Computed values

We ran HSE06 on InGaLu2O6 (space group C2/m) and found that its mean atomic volume is 11.3 Å^3/atom.
We ran PBEsol on a C dopant on a B site (CB) in HfCo2B2 (space group I4/mmm) (site fraction 1/10) and found that its density of states within about 0.4 eV of the Fermi energy is 0.464 states/eV per atom.
When the (10-11) face of Rh3Sn4 (space group R-3m) (d_slab = 3.5 Å) is calculated with r2SCAN, the surface energy is 0.97 J m-2.
We ran PBEsol on MgHf3Pt2 (space group Pmc21) and found that its density of states within about 0.4 eV of the Fermi energy is 0.673 states/eV per atom.
When Nb8V2Mo (space group C2/m) is calculated with HSE06 (remark: doubtful: it includes the strain energy of another functional's geometry), the formation energy per atom is 0.01 eV/atom.
We ran HISS on Ni substituting for Co in Mn2Fe3Co (space group P3m1) (1 in 6) and found that its density of states within about 0.4 eV of the Fermi energy is 0.136 states/eV per atom, its spin polarization near the Fermi level is 19.33 %, its net spin magnetisation per cell is 103 μ_B and its maximum local spin moment is 3.719 μ_B.
We ran r2SCAN on Pb substituting for Ag in Ag4SSe (space group P4mm) (1 in 16) (remark: doubtful: the moment doesn't fit the electron count, so bands are partly filled on this k-mesh) and found that its net spin magnetisation per cell is 0.778 μ_B and its maximum local spin moment is 0.159 μ_B.
When BaVNiAsP (space group C2221) is calculated with PET-OMat-S (machine-learned potential), the modulus of rigidity (Hill average) is 31.17 GPa, the Young's modulus E in the Hill approximation is 80.47 GPa, the Γ-point frequency of the computational cell's topmost phonon branch is 368.1 cm⁻¹, the energy of mixing ΔE_mix (reference states: BaVNiP2 and BaVNiAs2, both in space group I-4m2) is 3.391 meV/atom, the Poisson's ratio (Voigt–Reuss–Hill average) is 0.291 and the longitudinal sound velocity v_l (polycrystalline) is 4.299 km s⁻¹.